Simulation summary

rhombohedral Hf2Zr2TiS10 (No. 160) by MACE-MPA-0 (machine-learned potential) -> V/N 18 A^3/atom
Nb8Re (I4/mmm), at 16 GPa by r2SCAN -> V/N 16 A^3/atom
monoclinic FeAuSb4 (No. 10), biaxially strained by +3% in the (001) plane by PBEsol -> V/N 23 A^3/atom
tetragonal CePtSi (No. 109), at 4.5 gigapascals by SevenNet-0 (machine-learned potential) -> V/N 20 A^3/atom